According to DFT (PBEsol), a La4Pd2Sn5(110) slab in C2/m, #12 (4.3-Å-thick slab) has a vacuum work function of 3.61 eV.